DFT results

At the r2SCAN meta-GGA level, LiIr (P-6m2, hexagonal) shows a principal component of the electric field gradient at the iridium site of 23.5 ×10²¹ V/m² and an Ir-site field-gradient asymmetry parameter of 0.00.